Simulation summary

1. amorphous SiO2 with 4.1 OH/nm², reaction Ru(tmm)(CO)3 → Ru(tmm)(CO)2* + CO (Ru(tmm)(CO)3 = tricarbonyl(trimethylenemethane)ruthenium) at a full inhibitor layer of 1,2,4-triazole (bound by triazole + OH* → C2H2N3* + H2O; 3.4 per nm²), less one molecule per cell,, 1.45 nm² supercell: optB88-vdW//r2SCAN+rVV10 (remark: not checked against measurements; one patch of a glass that a learned potential made; the slab has a lower form) transition-state energy (relative to the separated reactants) 1.05 eV, activation barrier (from the adsorbed state) 1.90 eV, shift of the transition-state energy by the inhibitor (inhibited less uninhibited surface, each at its best site) 0.34 eV, reaction energy (from the separated reactants to the adsorbed products) 0.73 eV, reaction energy (from the separated reactants to the separated products) 1.09 eV